Calculated properties

We ran HSE06 on a W-on-Al substitution in sapphire (Al2O3) (net magnetization 2 μB (q = -1), 1 μB (q = -2)) (remark: one charge is never the lowest (negative U); a lower state was found; such values missed their lab check) and found that its emission width at 0 K (hole capture at charge -2) is 0.62 eV.
We ran r2SCAN on a Zn–C defect pair (Zn_Si–C_i) in Si (total spin moment of 1 μB in the -1 charge state and 0 μB in the -2 charge state, with a metastable structure in the -1 charge state) (remark: the same atoms are lower as another defect; such values missed their lab check) and found that its emission width at 0 K (hole capture at charge -2) is 0.11 eV.